{"compound": "Nb3Co2PtSi3", "space_group": "P3m1", "method": "SevenNet-l3i5 (machine-learned potential)", "remark": "without LO-TO splitting", "ω_max(Γ) [1/cm]": 345}
{"compound": "Cd2SnSiP4", "space_group": "No. 82", "method": "PET-OMAD-S (machine-learned potential)", "remark": "without LO-TO splitting", "ω_max(Γ) [1/cm]": 449}
{"compound": "ScIn6GaN8", "space_group": "No. 156", "method": "SevenNet-0+D3(BJ) (machine-learned potential)", "remark": "without LO-TO splitting", "ω_max(Γ) [1/cm]": 593}
{"compound": "BaPbTa2O6", "space_group": "No. 123", "method": "MACE-MPA-0 (machine-learned potential)", "remark": "without LO-TO splitting", "ω_max(Γ) [1/cm]": 497}